{"compound": "EuSnSi3O9", "space_group": "P-6c2", "method": "HSE06", "calculated electronic band gap [eV]": 2.27}
{"compound": "Mg2SnS4", "space_group": "P4122", "observed": "Mg2SnS4 (orthorhombic, Pnma): band gap 2.05 eV (approximate)", "method": "HSE06", "calculated electronic band gap [eV]": 2.47}
{"compound": "WMo8", "space_group": "I4/mmm", "method": "r²SCAN", "C_abs/V of a small sphere in water (400–700 nm) [μm²/μm³]": 8.9, "C_abs/V of a small sphere in water (700–1350 nm) [μm²/μm³]": 4.7}
{"compound": "SrPd6Al4", "space_group": "P-6m2", "method": "r²SCAN", "colour parameter L*": 78, "CIE a*": 1, "CIELAB b*": 4, "CIELAB chroma C*": 4}
{"compound": "Mn2FeN2", "space_group": "I4/mmm", "method": "r²SCAN", "magnetization M [μB per atom]": 0.00}
{"compound": "CrMnRhZn", "space_group": "F-43m", "method": "r²SCAN", "volume dependence of the magnetic moment, ∂ln m/∂ln V": 0.63, "bulk modulus −V(∂P/∂V) [GPa]": 138}
{"compound": "VMn2NiP2", "space_group": "Pmc21", "method": "r²SCAN", "V_zz at the V nucleus [×10²¹ V/m²]": -2.37, "vanadium electric field gradient (EFG) asymmetry parameter": 0.71, "magnitude of C_Q(V) [MHz]": 2.98, "frequency of the uppermost V NQR line [MHz]": 0.603, "V_zz at the Ni nucleus [×10²¹ V/m²]": -1.69, "nickel electric field gradient (EFG) asymmetry parameter": 0.54}
{"compound": "CaLaGaO4", "space_group": "Pnma", "method": "r²SCAN", "magnitude of C_Q(La) [MHz]": 64.7, "frequency of the uppermost La NQR line [MHz]": 13.8, "V_zz at the Ga nucleus [×10²¹ V/m²]": -5.99, "gallium electric field gradient (EFG) asymmetry parameter": 0.12, "magnitude of C_Q(Ga) [MHz]": 24.8, "frequency of the uppermost Ga NQR line [MHz]": 12.4}